First-principles data

Na2MnH9 (P-62m, #189) by r²SCAN + spin-orbit coupling -> valence spin splitting 0.00 meV, conduction spin splitting 0.00 meV